Calculations on wz-AlN:Be,Hf with 4.17% Be and 4.17% Hf as percentages of all cation sites (fully relaxed, single Al₄₄Be₂Hf₂N₄₈ SQS, single domain) with DFT (PBEsol) (remark: the same calculation in r2SCAN+rVV10 missed its lab check) yield a piezoelectric charge constant d33 of 7.3 pm/V, a piezoelectric charge constant d31 of -2.9 pm/V, a piezoelectric charge constant d15 of -3.0 pm/V and a d33,f (clamped film, along c) of 5.28 pm/V.
With PBE0-D3(BJ) on r²SCAN+rVV10 geometries, we obtain for the reaction Si-O + H2O → Si-OH + H-O of one molecule with one Si-O bond in amorphous SiO2 (at one 1.61 Å bond picked for a low transition state, with the attacked Si bonded to 4 O, and the leaving O to 2 Si at an angle of 132° to the bond) (remark: not checked against measurements; a learned potential made the glass) a pre-reactive complex energy relative to the separated reactants (free molecule and empty glass) of -0.33 eV.
Calculations on the reaction SiBrCl* → SiCl* + Br* on Si-terminated TaSi2(10-12) with RPBE//rev-vdW-DF2 (remark: not checked against measurements) yield a reaction energy for separately adsorbed reactants and products of -0.63 eV.
With LAK on r²SCAN geometries, we obtain for a Zn atom (bonded to 3 O; 3.35 Å from the defect) at an O vacancy (charge +2; the missing O was bonded to 1 In, 1 Ga and 2 Zn; nearest metals Zn at 2.4 Å, Zn at 2.4 Å, Ga at 2.6 Å, Zn at 3.3 Å and Ga at 3.4 Å) in amorphous InGaZnO_x (In/Ga/Zn molar ratio 1/1/2) (remark: such values missed their lab check; a learned potential made the glass; includes a lasting rearrangement of the glass) a ⁶⁷Zn quadrupole coupling constant (C_Q) of 48.5 MHz.
Calculations on an oxygen interstitial in InGaZnO₄ (P2/m, monoclinic) (Ga and Zn ordered in rows, charge -2, atom: Zn with 6 O at 2.01 to 2.38 Å, 2.1 Å from the defect) with r2SCAN meta-GGA yield a Zn Bader charge q (ground state) of 1.36 e and a change in Zn Bader charge relative to the perfect crystal of 0.03 e.
Calculations on polar orthorhombic (Pca21) HfO2 with Ti on 6.25% of the cation sites (clamped to the polar phase's (111) plane at -3% biaxial strain, in its own lowest orientation, one quasi-random Hf30Ti2O64 cell) with DFT (PBEsol) (remark: not checked against measurements) yield a shortest axis of the pseudocubic unit cell of 4.954 Å, an intermediate pseudocubic lattice parameter of 4.971 Å and a longest pseudocubic lattice parameter of 5.149 Å.
With LAK on r²SCAN geometries, we obtain for an In atom (bonded to 6 O at 2.09 to 2.53 Å) in amorphous InGaZnO_x (In/Ga/Zn molar ratio 2/1/1) (non-defective cell, melt-quench realization 2) (remark: such values missed their lab check, which had only other elements; a learned potential made the glass) a ¹¹⁵In C_Q of -224 MHz.
Calculations on octafluorocyclobutane adsorbed on hydroxylated α-Al2O3(0001), with 15.3 bridging OH per nm² (coverage 0.73 per nm², intact) with r²SCAN+rVV10 yield a Bader charge on the adsorbate (net, positive for electron loss) of -0.02 e and a shift in the local vacuum level above the surface upon adsorption of 0.01 eV.
With scalar-relativistic MP2, we obtain for an isolated pair of neutral B and Si atoms (lowest electronic state found, relative to the separate atoms) (remark: not checked against measurements) an interaction potential at an internuclear distance of 0.3 Å of 796.1 eV, an interaction potential at an internuclear distance of 0.35 Å of 562.6 eV, an interaction potential at an internuclear distance of 0.4 Å of 403.5 eV, an interaction potential at an internuclear distance of 0.45 Å of 294.1 eV, an interaction potential at an internuclear distance of 0.5 Å of 218.0 eV and an interaction potential at an internuclear distance of 0.6 Å of 126.3 eV.
With r²SCAN+rVV10//rev-vdW-DF2, we obtain for SiH_ads → H_ads + Si_ads on the (101̄1) surface of ruthenium (remark: the same calculation in rev-vdW-DF2 missed its lab check; the saddle is mainly another motion than the bond's breaking) a forward activation barrier from the adsorbed reactant of 0.50 eV.
Calculations on the initial uptake of HfCl4 after the inhibitor trimethoxy(propyl)silane (100 Pa; a full layer wherever it stays) on bare Cu(111) versus amorphous HfO2 with 6.7 OH per nm² (precursor at 10 Pa) with transition-state theory on optB88-vdW//r²SCAN+rVV10 (no better than guessing on published processes) (remark: r2SCAN+rVV10 missed its lab check on sticking probabilities; first steps on ideal surfaces, not a film's selectivity; one patch of a glass that a learned potential made; the limits are for a further step that takes 1 s or no time; this approach missed its lab check on selectivity) yield a lower estimate of log10 of the relative uptake rate, Cu(111) vs. HfO₂, at T = 150 °C of -7.9 and an orders of magnitude by which uptake on Cu(111) is faster than on HfO₂ at 150 °C, upper limit of 2.8.
With r2SCAN meta-GGA, we obtain for Si substituting for Rh at the Σ5 (310)[001] symmetric tilt grain boundary in CsCl-type RhAl (substituting on the most open Rh site, one solute atom per 0.84 nm²) (remark: not checked against measurements; the solute relaxes over 1 Å off that site) a solute segregation energy, referenced to a substitutional site in bulk RhAl (negative values favour segregation) of -2.37 eV.